Simulation summary

With r2SCAN, we obtain for NaAg2OsBr8 (space group P2/m) a Curie–Weiss θ of -75 K.

With r2SCAN+SOC, we obtain for VNi3Rh (space group Cm, No. 8) a MAE/V of 0.45 MJ/m³, an E_MAE of 0.054 meV per magnetic atom, a magnetic anisotropy field HK of 3.3 T, a κ (magnetic hardness) of 2.23 and a theoretical (BH)_max of 23 kJ/m³.

With r2SCAN with HSE06 band edges, we obtain for Sn on Y's site in YSnF7 (space group P21/c) (in the growth that favours it most) a formation energy at the VBM for charge state 0 of 0.68 eV.

With r2SCAN+SOC, we obtain for Ca2FeO3Cl (space group P4/nmm) an orbital moment of Fe for c-axis magnetisation of 0.016 Bohr magnetons and a Fe orbital moment for magnetization along [110] of 0.017 Bohr magnetons.

With r2SCAN, we obtain for cobalt carbodiimide (space group P63/mmc, No. 194) (at 300 K) a lattice thermal conductivity (kL) of 9.8 W/(m K), an isotopically pure lattice thermal conductivity of 9.8 W/(m K), a phonon thermal conductivity for a grain size of 100 nm of 7.3 W/(m K), a thermal diffusivity due to phonons of 3.6 mm²/s, a volumetric heat capacity at constant volume of 2.76 MJ/(m³ K) and an anharmonic linewidth/frequency (heat-capacity-weighted, %) of 2.6.

Calculations on Si on As's site next to Zn on Ga's site in zinc-blende GaAs (space group F-43m) with r2SCAN yield a (0/-) defect level above the top of the valence band of 0.06 eV and a (-/2-) defect level above the top of the valence band of 0.40 eV.

With r2SCAN+SOC, we obtain for AsTeSe3 (space group P21/m) (remark: The undoped crystal's own electrons and holes change the coefficient by 10 μV/K or more up to 10²¹ per cm³ at 300 K, up to 10²¹ at 600 K and up to 10²¹ at 900 K, and the second set's often at heavier doping and lower temperature too. Those values hang on the overlap, and on giving electrons and holes the same relaxation time. r2SCAN can close a real gap. HSE06 gives these bands no gap) a Seebeck coefficient at zero doping and 300 K with 1/τ(E) ∝ DOS(E) of 3 μV/K.

With r2SCAN with HSE06 band edges, we obtain for a W dopant on a Re site (W_{Re}) in Li5ReO6 (space group C2/m, No. 12) (in the growth that favours it most) a formation energy at the VBM for charge state +3 of -1.59 eV, a formation energy at the VBM for charge state 0 of 1.33 eV and a formation energy at the VBM for charge state -1 of 2.51 eV.

Calculations on Na3VBr6 (space group C2, No. 5) with r2SCAN+SOC yield a MAE/V of 0.0049 MJ/m³ and an E_MAE of 0.0084 meV per magnetic atom.

Calculations on Ce2H2BrCl3 (space group P3m1) with r2SCAN+rVV10 shifted to the HSE06 gap yield an ordinary refractive index at 589 nm of 1.89 and an index of refraction for c-polarized light (589 nm) of 1.77.

With r2SCAN+SOC, we obtain for Cu2ZnMnTe4 (space group I-42m, No. 121) a MAE/V of 1.74 MJ/m³ and an E_MAE of 2.3 meV per magnetic atom.

Calculations on hole-type charge carriers in TiRuRhGa (space group F-43m, No. 216) with HSE06+SOC yield a peak relaxation-time-normalized power factor at 300 K of 6.9 ×10¹⁰ W/(m K² s), a peak relaxation-time-normalized power factor at 600 K of 17 ×10¹⁰ W/(m K² s) and a peak relaxation-time-normalized power factor at 900 K of 32 ×10¹⁰ W/(m K² s).

Calculations on NaCoPO4 (space group P21/c) (at 300 K) with r2SCAN+U yield a lattice contribution to the thermal conductivity parallel to a of 2.2 W/(m K), a κ_lat (b axis) of 2.3 W/(m K) and a phonon thermal conductivity parallel to c of 2.7 W/(m K).

With r2SCAN, we obtain for Ca2RuIrSi2 (space group P-4m2, No. 115) a main component Vzz of the EFG tensor at Ru of 5.48 ×10²¹ V/m².

With r2SCAN, we obtain for Au-197 Moessbauer spectrometry of Sc3Au2Ga (space group P4/mmm, No. 123) an Au quadrupole splitting of -0.01 mm/s.

With r2SCAN with HSE06 band edges, we obtain for a Li dopant on a Ca site (Li_{Ca}) in Ca2LaNbO6 (space group Pc, No. 7) (site 2a at 0.23 0.25 0.75, in the growth that favours it most) a formation energy with the Fermi level at midgap of 0.15 eV.

With HSE06+SOC, we obtain for tungsten sulfoselenide (space group P-3m1, No. 164) a Seebeck coefficient α at 600 K without doping of -231 μV/K.

Calculations on antisite Ca on the Bi sublattice (Ca_{Bi}) in CaBi6V4O20 (space group P-1, No. 2) (site 2i at 0.42 0.79 0.07, in the growth that favours it most) with r2SCAN with HSE06 band edges (remark: further charges may be stable) yield a formation energy with the Fermi level at midgap of 0.32 eV.

With r2SCAN, we obtain for chalcopyrite copper indium sulfide (space group I-42d, No. 122) an effective mass of the hole polaron of 1.1 mₑ.

Calculations on Bi6GeTe10 (space group R-3m) with HSE06+SOC yield a thermoelectric power of the undoped crystal parallel to the c axis at 300 K of 208 μV/K and a thermoelectric power of the undoped crystal parallel to the c axis at 600 K of 278 μV/K.

Calculations on GaGeS (space group R-3m, No. 166) with HSE06+SOC yield a Seebeck coefficient at zero doping and 300 K with 1/τ(E) ∝ DOS(E) of -926 μV/K.

With r2SCAN, we obtain for MgNbIr2 (space group P4/mmm, No. 123) a main component Vzz of the EFG tensor at Ir of 12.1 ×10²¹ V/m², an asymmetry parameter η of the Ir EFG tensor of 0.00, a magnitude of the Ir quadrupole coupling constant of 239 MHz and a highest-frequency Ir NQR line of 120 MHz.

With r2SCAN, we obtain for CsCrP2S7 (space group C2, No. 5) (at 300 K) a cutoff frequency for 50% of the phonon heat transport of 59 cm^-1 and a cutoff frequency for 90% of the phonon heat transport of 252 cm^-1.

With r2SCAN+SOC, we obtain for electrons in D023 HfAl3 (space group I4/mmm) (remark: The undoped crystal's own electrons and holes change the coefficient by 10 μV/K or more up to 10²¹ per cm³ at 300 K, up to 10²¹ at 600 K and up to 10²¹ at 900 K, and the second set's often at heavier doping and lower temperature too. Those values, of which some even have their sign reversed, hang on the overlap, and on giving electrons and holes the same relaxation time) a peak relaxation-time-normalized power factor at 600 K of 0.014 ×10¹⁰ W/(m K² s).

With r2SCAN+SOC, we obtain for holes in Ba5Nb2O9(O2) (space group C2/c) a peak relaxation-time-normalized power factor at 300 K of 5.3 ×10¹⁰ W/(m K² s), a peak relaxation-time-normalized power factor at 600 K of 6.7 ×10¹⁰ W/(m K² s) and a peak relaxation-time-normalized power factor at 900 K of 5.9 ×10¹⁰ W/(m K² s).

With HSE06+SOC, we obtain for holes in Sr3GeO (space group Pnma) a S (600 K, doping 1e+21 cm⁻³) of 54 μV/K.

Calculations on tetradymite (Bi2Te2S) (space group R-3m, No. 166) with HSE06+SOC yield an intrinsic Seebeck coefficient along the a axis at 900 K of -72 μV/K.

With r2SCAN+SOC, we obtain for CrPd4Au (space group C2/m, No. 12) an orbital magnetic moment of chromium with spins along [0.23 0 1] of 0.010 Bohr magnetons and an orbital magnetic moment of chromium with spins along the b axis of 0.017 Bohr magnetons.

With r2SCAN, we obtain for La2NiIr2 (space group Immm, No. 71) a main component Vzz of the EFG tensor at Ir of 33.8 ×10²¹ V/m², an asymmetry parameter η of the Ir EFG tensor of 0.80, a magnitude of the Ir quadrupole coupling constant of 668 MHz and a highest-frequency Ir NQR line of 368 MHz.

Calculations on LaAsOSe2 (space group P4/nmm, No. 129) with r2SCAN+rVV10 shifted to the HSE06 gap yield a refractive index at 589 nm of 1.79.

With r2SCAN+SOC, we obtain for Fe2Sc3B2N3 (space group I4/mmm, No. 139) a MAE/V of 0.0088 MJ/m³ and an E_MAE of 0.0029 meV per magnetic atom.

With HSE06, we obtain for Nd on Ca's site in CaCuSb (space group P63/mmc) (remark: further charges may be stable; 4f levels left out) a (+/0) defect level above the top of the valence band of 0.03 eV and a (+/0) defect level below the bottom of the conduction band of 0.26 eV.